| crystal | symmetry | theory | formation energy [eV per atom] |
|---|---|---|---|
| tetragonal Ga₄Ir₂Mg | P4/mmm | r²SCAN | -0.41 |
| rhombohedral Sc₂Cs₃Br₉ | R3̄m | r2SCAN+rVV10 | -2.06 |
| orthorhombic ZrAs | Pnma | GGA-PBE | -0.93 |
| triclinic SnCuF₆ | P1̄ | r²SCAN | -2.38 |